Computed values

crystal	space group	method	energy released on O2 uptake [eV per molecule]	relative mass taken up as O2 in the first step [%]
BaTiN2	P4/nmm	r²SCAN	7.39	15.0
BiSbTe3	R3m, No. 160	r2SCAN+rVV10	4.40	3.4